DFT results

Calculations on an O vacancy near the interface of amorphous HfO2 on amorphous InGaZn4O7 (0.6 Å into the amorphous InGaZn4O7 from interface 1, at a site bonded to 1 Ga + 1 Hf + 1 Zn) with TASK (remark: one site in one model; a metastable level in HSE06; the glass itself may hold the carrier; not converged with the cell's size; the same calculation in HSE06 missed its lab check) yield a transition level above valence band of amorphous InGaZn4O7 (+1/0) of 1.59 eV.
Calculations on Ge_Zn with added H near the a-Al$_2$O$_3$/a-InGaZn$_4$O$_7$ interface (d$_{int}$ = 2.3 Å (in a-InGaZn$_4$O$_7$, from interface #1)) with DFT (r2SCAN) (remark: one site in one model; a metastable level in HSE06; the glass itself may hold the carrier; includes a wider rearrangement of the stack; the same calculation in HSE06 missed its lab check) yield a transition level above valence band of amorphous InGaZn4O7 (+2/+1) of 0.63 eV.